Calculated properties

Formula, Case, Functional, Remark, Result
bond-switching model of amorphous SiO₂ at normal density, "one Cl2 molecule, lowest-energy interstitial site of one cell, centre 2.88 Å from the nearest pristine host atom, shortest contact with the host Cl···O 3.10 Å, static configuration", r2SCAN+rVV10, the glass is a bond-switching model, highest harmonic eigenfrequency of the guest with the glass immobilised 550 cm-1; rigid-host harmonic frequency ω of guest mode 2 (in descending order of frequency) 130 cm-1; 3rd highest harmonic vibrational wavenumber of the guest in the rigid glass 100 cm-1; 4th largest harmonic wavenumber of the guest species with the host immobilized 60 cm-1; 5th largest harmonic wavenumber of the guest species with the host immobilized 60 cm-1; 6th largest harmonic wavenumber of the guest species with the host immobilized 40 cm-1
"hydroxylated monoclinic HfO2(-111), with 2.3 terminal OH and 2.3 bridging OH per nm²", "band of the Hf-F stretch of F bonded to Hf and Mo (mixed with the skeletal bend at Mo bonded to five F and two O; Hf-O stretch of OH bonded to two Hf; the lower in wavenumber of 2 such; one mode per cell) at the reacting site before the step O-MoF5* + H2O → O-MoF4(OH)* + HF (earlier: MoF6 binds at O-H and loses F as HF), 1.3 nm² cell", rev-vdW-DF2, "other bonds also changed, which the equation doesn't show", mean bond length ⟨r⟩ of the stretching bonds 2.186 angstrom